Simulation summary

cubic perovskite KPaO3 by DFT-r2SCAN -> calculated gap's slope with the logarithm of the volume -0.93 eV, gap's slope with pressure 6.5 meV per GPa, calculated least direct gap's slope with the logarithm of the volume -1.87 eV
Tl2PtS2 (space group Pbam, No. 55) by r2SCAN+rVV10 -> calculated gap's slope with the logarithm of the volume 0.07 eV, gap's slope with pressure -1.4 meV per GPa, calculated least direct gap's slope with the logarithm of the volume -3.48 eV
Tl2C15F2 (space group P1, No. 1) by r2SCAN+rVV10 -> calculated gap's slope with the logarithm of the volume -0.88 eV, gap's slope with pressure 32.1 meV per GPa, calculated least direct gap's slope with the logarithm of the volume -0.92 eV